First-principles data

crystal; symmetry; case; measured; method; result
cubic tripotassium antimonide; -; -; -; GGA-PBEsol; incompressibility 14 GPa
MgZnO2; No. 123; -; -; GGA-PBEsol; CBM effective mass 0.24 m_0
TaGa3; No. 221; -; -; GGA-PBEsol; "density of electronic states g(E) within roughly 0.2 eV on either side of the Fermi level 0.638 states/eV per atom; c11 120.2 GPa; c12 131.4 GPa; c44 41.56 GPa"
Ca3AsCl3; No. 221; -; -; GGA-PBEsol; "wavenumber of the lowest-lying optical phonon at the Brillouin zone centre (negative if imaginary) 70.30 cm⁻¹; directionally averaged lattice thermal conductivity κL at 300 K 3.504 W/m-K; mean phonon thermal conductivity κph at 300 K, excluding phonon-isotope scattering 3.551 W/m-K"
rocksalt sodium bromide; No. 225; -; -; GGA-PBEsol; hole effective mass (harmonic mean over directions) 0.958 m_0
magnesium metasilicate; No. 167; -; MgSiO3 (phase not stated): formation enthalpy = -1548 kJ/mol, or -3.2098 eV/atom (298 K); GGA-PBEsol; ΔHf -2.6 eV/atom
Cu4BrCl3; No. 215; -; -; GGA-PBEsol; "speed of sound (longitudinal, polycrystalline) 3.986 km s⁻¹; transverse elastic wave velocity in the polycrystal 1.536 km s⁻¹; θD from the mean sound velocity 193.2 K"
3C-carborundum; -; under an applied pressure of 9 GPa; SiC (cubic, F-43m) at ambient pressure: band gap = 2.39 eV (300 K); GW (G₀W₀@PBE); computed energy band gap 2.1 eV
AlB2-type vanadium diboride; -; -; a = 2.998, c = 3.055 Å (C32 (AlB2 type)), density = 5 g/cm³ (specific gravity); GGA-PBEsol; "unit-cell parameter a 2.981 Å; c lattice constant 2.988 Å; calculated density 5.242 g/cm3; average nearest-neighbour interatomic distance 1.907 Å"
CaAl2Si2; P-3m1; -; -; PET-OMAD-S (machine-learned potential); incompressibility 59 GPa
MgZnSe2; No. 166; +1% biaxial strain parallel to (0001); -; GGA-PBEsol; incompressibility 69 GPa
Li2CuSb; No. 216; -2% [111] uniaxial strain; -; PBE0; computed direct gap Eg,dir 2.240 eV